First-principles data

| crystal | symmetry | system | method | remark | magnetic moment per atom [μ_B/atom] | measured |
|---|---|---|---|---|---|---|
| VSnSe4 | P-3m1 | -3.6% biaxial strain in the (0001) plane | LDA (VWN) | - | 0.13 | - |
| WVO4 | I-4m2 | on the lattice of TiVO4 | DFT (PBE) | - | 0.41 | - |
| CuZnSn2O6 | R3 | - | DFT (PBE) | - | 0.10 | - |
| PdCo<sub>2</sub>Mn | No. 99 | - | DFT (PBE) | - | 1.85 | - |
| Co2B | I4/mcm | - | DFT (PBE) | - | 0.77 | saturation moment per atom 0.507 μB (Al2Cu type, bulk magnetic measurements) |
| Ni<sub>6</sub>PtMn | No. 25 | - | DFT-LDA | - | 0.86 | - |
| WMoO<sub>5</sub> | No. 38 | - | vdW-DF-cx | - | 0.12 | - |
| AlAuFeMn | No. 216 | using the MnFeNiAl cell parameters | DFT (PBEsol) | - | 1.17 | - |
| AlTiPr<sub>2</sub>O<sub>6</sub> | No. 148 | - | LAK | - | 0.50 | - |
| AlMn<sub>2</sub>ScC | No. 123 | (001)-layered antiferromagnetic order | DFT (PBEsol) | - | 0.00 | - |
| MnLa<sub>2</sub>SiO<sub>6</sub> | No. 123 | - | SCAN | - | 0.36 | - |
| CuCoV<sub>6</sub> | No. 187 | - | WC | - | 0.12 | - |
| manganese ditelluride | No. 205 | - | LDA (VWN) | - | 0.99 | - |
| Cr<sub>4</sub>ScSb<sub>2</sub> | No. 102 | - | DFT (PBE) | - | 0.00 | - |
| AgRu3Si2 | P6/mmm | - | vdW-DF-cx | - | 0.24 | - |
| MnPO<sub>3</sub> | - | two-dimensional crystal | DFT (PBE) | not the ground state | 1.00 | - |
| VMg<sub>4</sub>N<sub>4</sub> | No. 215 | (001) plane strained biaxially by +2.4%, remaining dimensions unchanged | DFT (PBE) | - | 0.11 | - |
| C14 Fe<sub>2</sub>Ti | - | (11-20) plane strained biaxially by -1% | DFT (PBEsol) | - | 0.36 | - |
| Mn3ZnTe4 | P-43m | on the lattice of ZnCd3Te4 | HSE06 hybrid DFT | - | 1.88 | - |
| CuCo | No. 156 | (0001) plane strained biaxially by +1.5%, remaining dimensions unchanged | DFT (PBE) | - | 0.80 | - |
| Ni<sub>4</sub>Y<sub>2</sub>Sr<sub>2</sub>O<sub>11</sub> | No. 65 | - | r2SCAN meta-GGA | - | 0.21 | - |
| Ga<sub>2</sub>FeTe<sub>4</sub> | No. 111 | - | DFT-LDA | - | 0.00 | - |
| L12 Pt<sub>3</sub>Ni | - | - | optB88-vdW | doubtful | 0.32 | - |
| Ni<sub>3</sub>Pd<sub>3</sub>FeMn | No. 38 | (001) plane strained biaxially by -1.5% | RPBE | - | 1.21 | - |